DFT results

According to r²SCAN ΔSCF, an In atom (with a share of the trapped electrons; neighbours O at 2.12, 2.19, 2.27, 2.34 and 2.37 Å; nearest metal Ga at 2.76 Å; 2.04 Å from the defect) at an O vacancy (charge 0; the missing O was bonded to 2 In and 1 Ga; nearest metals Ga at 1.1 Å, In at 2.0 Å, In at 3.0 Å, Zn at 3.2 Å and In at 3.6 Å) in a-InGaZnO<sub>4</sub> obtained at a quenching rate of 270 K ps⁻¹ (remark: not checked against measurements; a learned potential made the glass; includes a lasting rearrangement of the glass) has an In 3d XPS binding energy shift vs. the mean over In atoms in the defect-free film of -0.20 eV.

According to HISS, Vac<sub>Ge</sub>-F<sub>i</sub> in germanium-I (M<sub>tot</sub> = 2 μ_B at q = -1, M<sub>tot</sub> = 1 μ_B at q = -2) (remark: the spin is unsure; this method missed its lab check) has a (−1/−2) thermodynamic transition level above the valence band edge of 0.78 eV and a (−1/−2) thermodynamic transition level below the conduction band edge of 0.28 eV.

At the ωB97X-D3(BJ) level, gaseous AlH2(NCO)⁺ (doublet, cation of: dihydrido(isocyanato)aluminium) shows a centre-to-ligand Al–H distance of 1.560 angstrom, an Al–N interatomic distance of 1.883 angstrom, a bond angle ∠(H–Al–H) of 147 degrees, a smallest ∠(H–Al–N) of 106 degrees and a max. bond angle H-Al-N of 107 degrees.

According to PBE0-D3(BJ)/SMD//B3LYP-D4, aqueous In-P scission with HBr as the etching species (InCl<sub>2</sub>(H<sub>2</sub>O)-PH<sub>2</sub> cluster for InP) (3 more waters included explicitly, 1 mol dm⁻³ etchant with its components already associated, metal first takes up the new ligand) (remark: this method missed its lab check; includes the metal's uptake of water; the metal may hold too few waters) has a relative Gibbs energy of the post-reaction complex (25 °C, separated reactants as zero) of -9.2 kJ/mol.

At the ωB97M-V/SMD//B3LYP-D4 level, the first transition state in the aqueous cleavage of the Y-O bond of Y(OH)F(H2O)-OY(OH)2(H2O) (a cluster model of Y2O3) by HF2⁻ (3 further explicit waters, etchant at 1 mol/L, a path on which the metal first binds the new group; at this point: Y-F forms) shows a Wiberg bond index of the Y–O bond to the leaving group of 0.40, an IAO partial charge of the central Y of 1.42 e, a net atomic charge of the leaving O from IAO population analysis of -0.86 e and a bond order (Wiberg) of the nascent Y–F bond of 0.11.

According to r²SCAN, an In atom (bonded to 6 O; 3.53 Å from the defect) at interstitial H (charge +1; as a hydroxyl; nearest metals In at 2.6 Å, In at 2.6 Å, In at 2.8 Å, In at 2.8 Å and In at 3.5 Å) in amorphous form of In<sub>2</sub>O<sub>3</sub> (remark: such values missed their lab check, which had only other elements; a learned potential made the glass) has a C_Q (e²qQ/h) of ¹¹⁵In of 145 MHz and an EFG asymmetry parameter η of 0.38.

At the PBEsol on HSE06 geometries level, the model's 8 Si atoms bonded to two P and two Si in the Si in a stack of pseudomorphic GaP/Si(001) (remark: atoms' shifts narrowly missed their lab check; one small model of the interface; the frozen core made Si's shifts 12% too large in test molecules) shows an average Si 2p binding-energy shift in the initial-state approximation, referenced to the mean of the interior Si atoms of 0.74 eV, a minimum Si 2p binding-energy shift in the initial-state approximation, referenced to the mean line inside the silicon of 0.72 eV and a maximum initial-state contribution to the Si 2p binding-energy shift relative to the average line in the Si interior of 0.76 eV.

At the ωB97M-V//r²SCAN+rVV10 level, an inhibitor layer of 3-hexyne (bound by hexyne + H* → C6H11*) on amorphous SiO<sub>2</sub> film surface with an areal OH density of 4.1/nm² (1.45 nm² periodic slab model) (remark: r2SCAN+rVV10 missed its lab check on layers' densities and losses; one patch of a glass that a learned potential made; the slab has a lower form; this layer may not form) shows an incremental reaction energy per molecule from 0 to 0.7 molecules per nm² of -1.64 eV, an incremental reaction energy per molecule from 0.7 to 1.4 molecules per nm² of -1.46 eV, an incremental reaction energy per molecule from 1.4 to 2.1 molecules per nm² of -1.53 eV, an incremental reaction energy per molecule from 2.1 to 2.8 molecules per nm² of -1.42 eV, an incremental reaction energy per molecule from 2.8 to 3.4 molecules per nm² of -1.24 eV and an incremental reaction energy per molecule from 3.4 to 4.1 molecules per nm² of -0.50 eV.